Calculated properties

Q: What does GGA-PBEsol give for CoNi<sub>4</sub>Cu [Cm, #8]?
A: The electronic density of states near the Fermi level (within about 0.4 eV) is 1.347 states/eV per atom, the spin polarization around the Fermi energy is -68.38 % and the largest on-site spin moment is 1.808 Bohr magnetons.

Task: estimate the optB88-vdW result for Hf<sub>2</sub>Zr<sub>2</sub>Se<sub>5</sub>Te<sub>3</sub> [Pm, #6].
Answer: electronic density of states near the Fermi level (within about 0.4 eV) 0.226 states/eV per atom

Q: What does revPBE give for InBTeF<sub>4</sub> [F-43m, #216]?
A: The electronic density of states near the Fermi level (within about 0.4 eV) is 0.161 states/eV per atom.

Q: What does PW91 give for a neutral P vacancy (next to 1 Al and 3 B) in InAlB2P4 [R3m] (32-atom cell)?
A: The electronic density of states near the Fermi level (within about 0.4 eV) is 0.133 states/eV per atom.